Simulation summary

famatinite-type Cu3AsSe4 was studied in r2SCAN, where its density equals 5.64 g/cm³, its energy above competing phases equals -8 meV/atom, its cohesive energy equals 3.28 eV/atom and its states at Fermi level equals 0.25 per eV per atom. In experiments on Cu3AsSe4 (I-42m), the density is 5.61 g/cm³.
sodium ferrite (P63/mmc) was studied in r²SCAN+U, where its density equals 4.31 g/cm³ and its energy above competing phases equals 15 meV/atom. Experiment gives NaFeO2 (phase not stated) a density of 4.05 g/cm³.
PbSi3Te4 (Pm-3m) was studied in r²SCAN+rVV10, where its density equals 6.14 g/cm³, its energy above competing phases equals 368 meV/atom, its cohesive energy equals 3.26 eV/atom and its states at Fermi level equals 0.05 per eV per atom.
Sc3Se2S2 (C2/m) was studied in r2SCAN, where its density equals 3.98 g/cm³, its energy above competing phases equals 3 meV/atom, its cohesive energy equals 5.38 eV/atom and its states at Fermi level equals 0.29 per eV per atom.
Within r2SCAN, Er7FeI12 (R-3) is found to have a density of 6.20 g/cm³ and an energy above competing phases of -2 meV/atom.
BaHf(BO3)2 (R-3c) was studied in r2SCAN, where its density equals 5.53 g/cm³, its energy above competing phases equals -35 meV/atom and its cohesive energy equals 6.99 eV/atom.
Within r²SCAN+rVV10, HfMoP (P-62m) is found to have a density of 10.91 g/cm³, an energy above competing phases of -89 meV/atom, a cohesive energy of 6.47 eV/atom and a states at Fermi level of 0.33 per eV per atom.
LaCuSbO (P4/nmm) was studied in r2SCAN, where its density equals 6.87 g/cm³, its energy above competing phases equals 17 meV/atom, its cohesive energy equals 5.14 eV/atom and its states at Fermi level equals 0.34 per eV per atom.
Within HSE06, Nd2Te4O11 (C2/c) is found to have a density of 6.07 g/cm³ and an energy above competing phases of -11 meV/atom.
Within r²SCAN+rVV10, Ba5Cd2Sb4O2 (C2/m) is found to have a density of 6.20 g/cm³, an energy above competing phases of -22 meV/atom and a cohesive energy of 3.92 eV/atom.
Within r2SCAN, Hf6CoSb2 (P-62m) is found to have a density of 12.42 g/cm³, an energy above competing phases of -48 meV/atom, a cohesive energy of 5.84 eV/atom and a states at Fermi level of 0.54 per eV per atom.
Nd2MnPtO6 (P21/c) was studied in r²SCAN+U, where its density equals 8.35 g/cm³.
ordered W0.5Mo0.5B (Amm2) was studied in r2SCAN, where its density equals 12.13 g/cm³, its energy above competing phases equals 13 meV/atom, its cohesive energy equals 6.94 eV/atom and its states at Fermi level equals 0.40 per eV per atom.
Within r²SCAN+rVV10, HfTe (P4/nmm) is found to have a density of 10.27 g/cm³, an energy above competing phases of 12 meV/atom, a cohesive energy of 5.40 eV/atom and a states at Fermi level of 0.56 per eV per atom.
Zr6MoZn5 (Cmmm) was studied in r2SCAN, where its density equals 7.27 g/cm³, its energy above competing phases equals -1 meV/atom, its cohesive energy equals 4.21 eV/atom and its states at Fermi level equals 0.66 per eV per atom.
Within rev-vdW-DF2, La4ZnTe3 (R-3m) is found to have a density of 6.37 g/cm³, an energy above competing phases of 57 meV/atom and a states at Fermi level of 0.70 per eV per atom.